With r²SCAN, we obtain for the (10-11) surface of AgScS2 (P-3m1) (ending in half a plane of Ag over S, from the bulk band edges) an ionization potential (IP) of 5.69 eV.
With r²SCAN, we obtain for the (10-11) surface of V2Tl4O7 (P-3m1, trigonal) (terminated by 2 O over Tl) an outward displacement of the outermost O atoms relative to the slab centre of -0.14 Å.